DFT results

## PtTe (11$\bar{2}$0) [R$\bar{3}$m, No. 166], 4.0 Å thin film
PW91 results
remark: doubtful: it includes the strain energy of another functional's geometry
surface energy per unit area: 0.89 J m-2

## LiFeP [P4/nmm], (100) surface, 5.5 Å film
PBEsol results
remark: doubtful
surface energy per unit area: 1.86 J m-2

## brizziite (NaSbO$_3$), (11$\bar{2}$0)-oriented surface, 5.3 Å thin film
PBEsol results
surface energy per unit area: 0.98 J m-2

## HfWO$_4$ (010) [Pmmm, No. 47], 10.3 Å thin film
PBEsol results
surface energy per unit area: 1.22 J m-2

## ScTaGaAl (110) [Pmm2, No. 25], 7.1 Å thin film
PBEsol results
surface energy per unit area: 1.61 J m-2

## HfGa (11$\bar{2}$0) [P$\bar{6}$m2, No. 187], 10.9 Å thin film
PBE results
surface energy per unit area: 1.30 J m-2

## PtCuAl$_4$ (100) [I422, No. 97], 6.1 Å thin film
PBE results
surface energy per unit area: 1.31 J m-2

## fcc Rh (001), 15.2 Å thin film
PET-MAD-S 1.6 (machine-learned potential) results
surface energy per unit area: 2.61 J m-2

## Li$_2$Zn$_2$PAs (11$\bar{2}$0) [R3m, No. 160], 8.3 Å thin film
PBE+U results
remark: doubtful: it includes the strain energy of another functional's geometry
surface energy per unit area: 0.52 J m-2

## MnFeNi$_2$ (110) [Pmmm, No. 47], 8.3 Å thin film
WC results
remark: doubtful: it includes the strain energy of another functional's geometry
surface energy per unit area: 1.22 J m-2

## AgCuS [Cmcm], (010) surface, 10.1 Å film
r2SCAN results
surface energy per unit area: 0.44 J m-2

## Hf2TiN3 [C2/m], (100) surface, 13.2 Å film
PBEsol results
surface energy per unit area: 1.81 J m-2

## PbSnSe2 [R-3m], (11-20) surface, 6.4 Å film
PET-OMAD-S (machine-learned potential) results
surface energy per unit area: 0.58 J m-2

## Cs2AuCuO2 [C2/m], (010) surface, 11.6 Å film
r2SCAN results
surface energy per unit area: 0.24 J m-2

## W$_3$Ge$_2$Si$_4$ (001) [C2/m, No. 12], 13.7 Å thin film
r2SCAN results
remark: doubtful: it includes the strain energy of another functional's geometry
surface energy per unit area: 2.07 J m-2

## InSn (10$\bar{1}$0) [P6$_3$/mmc, No. 194], 12.0 Å thin film
revPBE results
remark: doubtful: it includes the strain energy of another functional's geometry
surface energy per unit area: 0.21 J m-2

## rutile GeO2 [P42/mnm], (100) surface, 4.4 Å film
PET-MAD-S 1.6 (machine-learned potential) results
surface energy per unit area: 1.10 J m-2

## MoRu$_3$ (0001) [P6$_3$/mmc, No. 194], 6.4 Å thin film
MACE-MPA-0 (machine-learned potential) results
surface energy per unit area: 2.54 J m-2

## orthorhombic Ta$_3$N$_5$ (001), 15.4 Å thin film
PET-OMat-S (machine-learned potential) results
surface energy per unit area: 1.64 J m-2

## Ni$_3$Sn$_4$ (001) [C2/m, No. 12], 5.1 Å thin film
PW91 results
remark: doubtful: it includes the strain energy of another functional's geometry
surface energy per unit area: 0.78 J m-2

## CuSi$_2$N$_3$ (110) [Cmc2$_1$, No. 36], 4.7 Å thin film
PBEsol results
surface energy per unit area: 1.57 J m-2

## layered LiMoO2 [R-3m], (11-20) surface, 4.1 Å film
PBE results
remark: doubtful: it includes the strain energy of another functional's geometry
surface energy per unit area: 1.63 J m-2

## ordered Sc$_{0.5}$In$_{0.5}$N (11$\bar{2}$0) [R$\bar{3}$m, No. 166], 8.1 Å thin film
PBE results
remark: doubtful: it includes the strain energy of another functional's geometry
surface energy per unit area: 2.08 J m-2

## HfSiO4 [I41/amd], (110) surface, 4.7 Å film
PBE results
remark: doubtful: it includes the strain energy of another functional's geometry
surface energy per unit area: 1.17 J m-2

## dhcp Co (0001) [P6$_3$/mmc, No. 194], 13.9 Å thin film
LDA results
remark: doubtful: it includes the strain energy of another functional's geometry
surface energy per unit area: 2.67 J m-2
measured: Co (Fm-3m): mean surface energy 1.95 J/m² (solid-vapour, near melting point)

## ordered Hg$_{0.25}$Zn$_{0.75}$S (11$\bar{2}$0) [P3m1, No. 156], 9.6 Å thin film
PET-OMAD-S (machine-learned potential) results
surface energy per unit area: 0.32 J m-2

## B2 CoSi (110), 11.7 Å thin film
LDA results
remark: doubtful: it includes the strain energy of another functional's geometry
surface energy per unit area: 1.27 J m-2

## Ni$_3$Fe (100) [I4/mmm, No. 139], 7.0 Å thin film
MEAM (force field) results
surface energy per unit area: 2.13 J m-2

## Sc3Ga2N5 [I4/mmm], (110) surface, 4.4 Å film
LDA results
remark: doubtful: it includes the strain energy of another functional's geometry
surface energy per unit area: 1.27 J m-2

## PdNiGe2 [Pmn21], (100) surface, 5.3 Å film
PBE results
surface energy per unit area: 1.10 J m-2

## Sc$_2$Ni$_2$SnTe (11$\bar{2}$0) [R3m, No. 160], 8.6 Å thin film
LDA results
remark: doubtful: it includes the strain energy of another functional's geometry
surface energy per unit area: 1.60 J m-2

## Au (001) [Fm$\bar{3}$m, No. 225], 8.2 Å thin film
PBEsol results
surface energy per unit area: 1.19 J m-2
measured: Au (Fm-3m): mean surface energy 1.41 J/m² (at melting point, in vacuum, zero creep)